DFT results

compound, space group, method, states at the Fermi level [per eV per atom]
TaNbSi2Sb2, P4mm, r²SCAN, 0.17
BiAs3, Pmm2, r2SCAN+rVV10, 0.086
ZrTl, P4/mmm, r²SCAN, 0.58
Ti4Fe3Pd, P4/mmm, r²SCAN, 0.65